Computed values

With DFT (PBEsol), we obtain for the (110) BiF₃ surface (Cmcm) (13.7 Å slab) a surface energy of 0.37 J/m².

Calculations on LaBiIn₂O₆ (Pmn2₁) with AM05 (remark: doubtful: it includes the strain energy of another functional's geometry) yield an energy of mixing from LaInO3 and BiInO3 in the Pnma structure of 3.467 meV/atom.

Calculations on Ca₃Ni₇SiGe (R3m) with HSE06 hybrid DFT yield a density of states within about 0.4 eV of the Fermi level of 0.362 states/eV per atom and an energy of mixing from Ca3Ni7Si2 and Ca3Ni7Ge2 in the R-3m structure of 3.221 meV/atom.

With HSE06+D3(BJ), we obtain for a sheet of HfVSe3Te (Cm) (1 layer) a density of states within about 0.2 eV of the Fermi level of 0.222 states/eV per atom, a spin polarisation near the Fermi level of 48.02 % and a largest spin moment on one atom of 1.815 μB.